First-principles data

Crystal; Symmetry; System; Functional; Result
AuCu3-type ScIn3; Pm-3m; neutral Sc vacancy, 32-atom cell, In-rich; SevenNet-0 (machine-learned potential); formation energy 0.22 eV
(11-20)-oriented ordered Sn0.5Ge0.5 surface; #156; H-passivated thin film, t = 4.3 Å; GGA-PBEsol; surface energy relative to the bulk and H2 molecules 0.328 J/m²
LuLa; #187; -; PET-OMat-S (machine-learned potential); formation energy 0.06 eV per atom
(100)-oriented ZrCuSiAs surface; #129; 3.6 Å slab; PET-MAD-S 1.6 (machine-learned potential); surface energy 1.41 J/m²